Computed values

tetragonal Ba3In2O6 in I4/mmm; DFT-HSE06; net magnetization 0.00 Bohr magnetons per atom
rhombohedral B2Ca3N4 in R-3m; DFT-r2SCAN; net magnetization 0.00 Bohr magnetons per atom
monoclinic Cu2Nb3Tl2 in P2/m; DFT-r2SCAN; net magnetization 0.00 Bohr magnetons per atom
Zr2Se in Pnnm; DFT-r2SCAN; net magnetization 0.00 Bohr magnetons per atom
monoclinic GeIn15S16Te8 in Cm; HSEsol; net magnetization 0.00 Bohr magnetons per atom
rhombohedral In8SSe15Zn4 in R3m; DFT-r2SCAN; net magnetization 0.00 Bohr magnetons per atom
Ca4PdSe3 in R-3m; r2SCAN+rVV10; net magnetization 0.00 Bohr magnetons per atom
tetragonal dimanganese arsenide in P4/nmm; DFT-r2SCAN (remark: the magnetic order is undecided); net magnetization 0.00 Bohr magnetons per atom
triclinic Ba4O26Ti11 in P1; DFT-r2SCAN; net magnetization 0.00 Bohr magnetons per atom
orthorhombic BaSe4Ta2 in Pbcm; r2SCAN+rVV10; net magnetization 0.00 Bohr magnetons per atom
trigonal Mg12C15H16Cl24 in P3; DFT-r2SCAN; net magnetization 0.00 Bohr magnetons per atom
La9Si6O26 in P3; DFT-r2SCAN (remark: the magnetic order is undecided); net magnetization 0.02 Bohr magnetons per atom
monoclinic Mg2N9Zr6 in C2; DFT-r2SCAN; net magnetization 0.00 Bohr magnetons per atom
orthorhombic CeLa2O10Ti2Y in Pmn21; DFT-r2SCAN (remark: the magnetic order is undecided); net magnetization 0.06 Bohr magnetons per atom
monoclinic In2LiNa2S6Y in C2/m; DFT-r2SCAN; net magnetization 0.00 Bohr magnetons per atom
tetragonal BiNaSr2Te in P4/nmm; r2SCAN+rVV10; net magnetization 0.00 Bohr magnetons per atom
cubic Ba8MgNb4O24Sc3 in Pm-3m; DFT-r2SCAN (remark: the magnetic order is undecided); net magnetization 0.02 Bohr magnetons per atom
NaMg4Al in P-6m2; r2SCAN+rVV10; net magnetization 0.00 Bohr magnetons per atom
orthorhombic Ac2HfSe5 in Pnma; DFT-r2SCAN; net magnetization 0.00 Bohr magnetons per atom
monoclinic gallium sesquisulfide in Cc; r2SCAN+rVV10; net magnetization 0.00 Bohr magnetons per atom
hexagonal C2Ge2Ta3 in P63/mmc; DFT-r2SCAN; net magnetization 0.00 Bohr magnetons per atom
rhombohedral Hf2ReW3 in R-3m; DFT-r2SCAN; net magnetization 0.00 Bohr magnetons per atom
tetragonal O3SiTl2 in P4/n; DFT-r2SCAN; net magnetization 0.00 Bohr magnetons per atom
trigonal diindium triselenide in P-3m1; r2SCAN+rVV10; net magnetization 0.00 Bohr magnetons per atom